First-principles data

Calculations on Ca₂Ge₂O₆(O₂) (P1̄) with r²SCAN yield a ΔEf of -2.03 eV/atom.
Calculations on AgSbO₂(OH)₂ (P2₁/c) with r²SCAN+rVV10 yield a ΔEf of -1.12 eV/atom.
Calculations on YCo(BO3)2 (R-3) with r²SCAN+U yield a ΔEf of -2.65 eV/atom.
Calculations on RbAgMoS₄ (I4̄) with r²SCAN+rVV10 yield a ΔEf of -0.75 eV/atom.